Task: estimate the LAK on r²SCAN geometries result for an In atom (bonded to 5 O; 3.86 Å from the defect) at an O vacancy (charge +2; the missing O was bonded to 1 In, 1 Ga and 2 Zn; nearest metals Zn at 1.8 Å, Zn at 1.8 Å, Ga at 2.7 Å, In at 3.0 Å and Zn at 3.0 Å) in amorphous phase of InGaZnO$_{4}$ (3 K/ps quench) (remark: such values missed their lab check, which had only other elements; a learned potential made the glass; includes a lasting rearrangement of the glass).
Answer: ¹¹⁵In NQCC (C_Q) 158 MHz

Task: estimate the DFT-r2SCAN result for an In atom (bonded to 4 O; to 5 O without the defect; 2.61 Å from the defect) at an O vacancy (charge +2; the missing O was bonded to 3 In and 1 Zn; nearest metals Zn at 2.5 Å, In at 2.6 Å, In at 2.7 Å, In at 2.7 Å and In at 3.0 Å) in amorphous indium zinc oxide with an atomic In:Zn ratio of 5:1 (remark: such values missed their lab check, which had only other elements; a learned potential made the glass; the sign means little, as η is near 1).
Answer: ¹¹⁵In NQCC (C_Q) -441 MHz and asymmetry parameter η of the electric field gradient tensor 0.90